First-principles data

Within PBEsol, Fe$_2$Mg$_2$OTe$_3$ in P-4m2 (90° spin-spiral state) is found to have a ⟨d$_{NN}$⟩ of 2.351 Å.
Sr3LiPd3 in Cmcm (+5.4% shear strain between [010] and [100]) was studied in r2SCAN, where its ⟨d$_{NN}$⟩ equals 2.850 Å, its distance from strontium to the closest atom in its first coordination shell equals 3.034 Å and its longest Sr bond length in the first coordination shell equals 3.988 Å.
Within r2SCAN, In$_4$Al$_2$Sb$_3$As$_3$ in P-4m2 (cell parameters taken from In$_4$Ga$_2$Sb$_3$As$_3$) is found to have a ⟨d$_{NN}$⟩ of 2.644 Å and a mean Al-site bond distance (CN = 4) of 2.606 Å.
Within r2SCAN, CoCu2Al4 in C2/m (+3% biaxial strain in the (001) plane, other dimensions held) is found to have a ⟨d$_{NN}$⟩ of 2.570 Å, a distance from copper to the closest atom in its first coordination shell of 2.620 Å and a longest Cu bond length in the first coordination shell of 2.857 Å.
Ta$_4$ZnSnC$_2$ in P-6m2 (cell parameters taken from Ta$_4$ZnGaC$_2$) was studied in r2SCAN, where its ⟨d$_{NN}$⟩ equals 2.327 Å and its mean Sn-site bond distance (CN = 12) equals 3.014 Å.
Within PBEsol, Ba$_5$YC$_6$ in C2/m (+1.5% [010] uniaxial strain, lateral dimensions fixed) is found to have a ⟨d$_{NN}$⟩ of 2.591 Å, a distance from carbon to the closest atom in its first coordination shell of 2.356 Å and a longest C bond length in the first coordination shell of 2.455 Å.
Cu2Ni3Sn2 in Cm (+3% shear strain between [100] and [010]) was studied in r2SCAN, where its ⟨d$_{NN}$⟩ equals 2.453 Å, its distance from nickel to the closest atom in its first coordination shell equals 2.403 Å and its longest Ni bond length in the first coordination shell equals 2.674 Å.
CoNi$_2$Ge$_4$ in R-3m (cell parameters taken from PdNi$_2$Ge$_4$) was studied in r2SCAN, where its ⟨d$_{NN}$⟩ equals 2.430 Å and its mean Co-site bond distance (CN = 8) equals 2.465 Å.
RbInS$_2$ in R-3m (cell parameters taken from RbRhS$_2$) was studied in PBEsol, where its ⟨d$_{NN}$⟩ equals 2.650 Å and its mean In-site bond distance (CN = 6) equals 2.543 Å.
Within r2SCAN+D3(BJ), NbMo2Se4Te2 in P-6m2 (+1.6% uniaxial strain along [11-20], other dimensions held) is found to have a ⟨d$_{NN}$⟩ of 2.621 Å, a distance from tellurium to the closest atom in its first coordination shell of 2.777 Å and a longest Te bond length in the first coordination shell of 2.785 Å.
MgBeGe2P4 in I-4 (on the lattice of MgBeSi2P4) was studied in r2SCAN, where its ⟨d$_{NN}$⟩ equals 2.239 Å and its mean Ge-site bond distance (CN = 4) equals 2.304 Å.
Sr2PdPtAu2Al4 in Amm2 (on the lattice of Ca2PdPtAu2Al4) was studied in r2SCAN, where its ⟨d$_{NN}$⟩ equals 2.642 Å and its mean Sr-site bond distance (CN = 16) equals 3.386 Å.
Within PBEsol, lanthanum scandium oxide in P2/c (cell parameters taken from LaLuO$_3$) is found to have a ⟨d$_{NN}$⟩ of 2.171 Å and a mean Sc-site bond distance (CN = 6) of 2.201 Å.
europium hydride chloride in P4/nmm (+1% [110] uniaxial strain, lateral dimensions fixed) was studied in PBEsol, where its ⟨d$_{NN}$⟩ equals 2.580 Å, its distance from europium to the closest atom in its first coordination shell equals 2.397 Å and its longest Eu bond length in the first coordination shell equals 2.397 Å.
SrIr2O6 in P-31m (+2.25% uniaxial strain along [0001], other dimensions held) was studied in r2SCAN, where its ⟨d$_{NN}$⟩ equals 2.036 Å, its distance from oxygen to the closest atom in its first coordination shell equals 1.970 Å and its longest O bond length in the first coordination shell equals 1.970 Å.
Within r2SCAN, In$_2$Ga$_2$PSb$_3$ in P3m1 (biaxially strained by -2.4% in the (0001) plane, cell otherwise fixed) is found to have a ⟨d$_{NN}$⟩ of 2.615 Å, a distance from phosphorus to the closest atom in its first coordination shell of 2.537 Å and a longest P bond length in the first coordination shell of 2.538 Å.